GGA-PBEsol gives BiAgSTe (P4/nmm) a min. optical phonon freq. at Γ (imag. as negative) of 16.14 1/cm.

GGA-PBEsol predicts that Ti5Sb3 (I4/mcm) has a min. optical phonon freq. at Γ (imag. as negative) of -34.71 1/cm.

rVV10 predicts that Zr3S2Se4 (C2/m) has a min. optical phonon freq. at Γ (imag. as negative) of 54.44 1/cm.

GGA-PBEsol predicts that BiInCsH (P3m1) has a min. optical phonon freq. at Γ (imag. as negative) of 53.26 1/cm.

GGA-PBEsol predicts that NiWO4 (P21/c) has a min. optical phonon freq. at Γ (imag. as negative) of -72.50 1/cm.

GGA-PBEsol gives ZrTiMo2C4 (C2/m) a min. optical phonon freq. at Γ (imag. as negative) of 137.8 1/cm.

PET-OMAD-S (machine-learned potential) gives Sc4Zr5 (I4/mmm) a min. optical phonon freq. at Γ (imag. as negative) of 96.24 1/cm.

PET-MAD-S 1.6 (machine-learned potential) predicts that Sn3Ag2Se8 (C2/m) has a min. optical phonon freq. at Γ (imag. as negative) of 26.84 1/cm.

GGA-PBEsol predicts that RuVO3 (P-1) has a min. optical phonon freq. at Γ (imag. as negative) of 197.6 1/cm.

GGA-PBEsol gives Zn2Hg3Te5 (Imm2) a min. optical phonon freq. at Γ (imag. as negative) of 21.63 1/cm.

GGA-PBEsol predicts that Fe7Zr6 (R-3m) has a min. optical phonon freq. at Γ (imag. as negative) of 76.57 1/cm.

r²SCAN gives Fe2PdNi (I4/mmm) a min. optical phonon freq. at Γ (imag. as negative) of 153.5 1/cm.

GGA-PBEsol gives K3F2Br (Immm) a min. optical phonon freq. at Γ (imag. as negative) of 48.81 1/cm.

GGA-PBEsol gives Ga2InSb3 (C2221) a min. optical phonon freq. at Γ (imag. as negative) of 26.30 1/cm.

PET-OMat-S (machine-learned potential) predicts that Al4Ti2Y (I4/mmm) has a min. optical phonon freq. at Γ (imag. as negative) of 128.2 1/cm.

GGA-PBEsol gives Pt2MoSiGe2 (Pmc21) a min. optical phonon freq. at Γ (imag. as negative) of 71.01 1/cm.

SevenNet-0 (machine-learned potential) predicts that Cu5Pt6As (Immm) has a min. optical phonon freq. at Γ (imag. as negative) of 58.11 1/cm.

PET-OMat-S (machine-learned potential) predicts that Al5P3As2 (Cm) has a min. optical phonon freq. at Γ (imag. as negative) of 85.96 1/cm.

PET-MAD-S 1.6 (machine-learned potential) predicts that IrHf2Si2 (P4/mbm) has a min. optical phonon freq. at Γ (imag. as negative) of 66.03 1/cm.

GGA-PBEsol gives BaPdAgZn (R3m) a min. optical phonon freq. at Γ (imag. as negative) of 56.23 1/cm.

MACE-MPA-0 (machine-learned potential) gives Fe4VTi3 (P4/mmm) a min. optical phonon freq. at Γ (imag. as negative) of 93.77 1/cm.

SevenNet-l3i5 (machine-learned potential) predicts that Co2NbMg (P4/mmm) has a min. optical phonon freq. at Γ (imag. as negative) of 145.7 1/cm.

PET-OMat-S (machine-learned potential) predicts that AlNi2Nb (P63/mmc) has a min. optical phonon freq. at Γ (imag. as negative) of 112.2 1/cm.

GGA-PBEsol predicts that AlCd2AgS4 (I-42m) has a min. optical phonon freq. at Γ (imag. as negative) of 42.54 1/cm.

PET-OMAD-S (machine-learned potential) gives MoScO4F (C2/m) a min. optical phonon freq. at Γ (imag. as negative) of 39.39 1/cm.

GGA-PBEsol gives Al2GaCuRh2Hf3 (Amm2) a min. optical phonon freq. at Γ (imag. as negative) of 97.03 1/cm.

GGA-PBEsol gives PtTiSr2O6 (I4/m) a min. optical phonon freq. at Γ (imag. as negative) of -41.02 1/cm.

PET-OMat-S (machine-learned potential) predicts that GaIn5Y6 (Cmmm) has a min. optical phonon freq. at Γ (imag. as negative) of 28.43 1/cm.

GGA-PBEsol predicts that AuNiLa2Mg4 (Amm2) has a min. optical phonon freq. at Γ (imag. as negative) of 66.69 1/cm.

GGA-PBEsol predicts that SnGe4SSe4 (R3m) has a min. optical phonon freq. at Γ (imag. as negative) of 45.77 1/cm.

PET-OMat-S (machine-learned potential) gives HfZrSbAs (P-6m2) a min. optical phonon freq. at Γ (imag. as negative) of 73.72 1/cm.

GGA-PBEsol predicts that PtV2 (Fmmm) (remark: doubtful: it relaxed to a cell whose proportions differ from the given one's by over 8%) has a min. optical phonon freq. at Γ (imag. as negative) of 134.8 1/cm.